optB88-vdW run on Zr3Pt4Sb4 [I-42m], neutral Sb vacancy (8-fold site), 33-atom cell, from the pure elements (remark: doubtful: it includes the strain energy of another functional's geometry) finished: ΔE_f = 4.20 eV
SevenNet-0+D3(BJ) (machine-learned potential) run on La3LuO4Bi4S8 [I4mm] finished: volume per atom = 22.0 Å^3/atom
r²SCAN run on MgBeSnPbAs₄ [I-4] finished: Debye characteristic temperature from elastic data = 267.0 K
r²SCAN run on Bi₃InSb₂Te₉, neutral Te vacancy (site 7 of 9) in a sheet, 30-site supercell finished: IP = 4.94 eV
r²SCAN run on MgCr₅Se₈ [F-43m] finished: magnetization M = 1.14 Bohr magnetons per atom
HSE12s run on CaY₄Rh₅ [P4/mmm], (110)-oriented surface, t_film = 9.6 Å finished: computed band-gap energy = 0.00 eV
rVV10 run on HfSn₃Se₈ [P-1], S-on-Se substitution (site 1 of 4), 1 out of 16 finished: ΔE_sub = -0.54 eV
PBEsol run on Sr₃Ta₂O₈ [R-3m], neutral O vacancy (2-fold site), 52-atom cell, chemical potentials of the pure elements finished: ΔE_f = 5.41 eV
PBEsol run on Sc4ZrRh [C2/m] finished: formation energy from the elements = -0.32 eV/atom
MACE-MPA-0+D3(BJ) (machine-learned potential) run on Sn₂PtS₆ [C2/m], P-on-S substitution (next to 1 Pt and 2 Sn), 1 out of 18 finished: ΔE_sub = 1.50 eV
PBEsol run on BaMn₂Bi₂ [I4/mmm], (101)-oriented surface, t_film = 12.9 Å (remark: not the ground state) finished: computed band-gap energy = 0.00 eV
r²SCAN run on SrPtAgGa2 [Cmme], Au substituting for Ag, 1 in 6 finished: lattice parameter along the a axis = 6.309 angstrom, lattice parameter b = 6.329 angstrom, lattice constant c = 10.38 angstrom, mean dopant–neighbour distance over the 4 closest atoms = 2.630 angstrom, lattice volume change on a per-atom basis = -0.197 %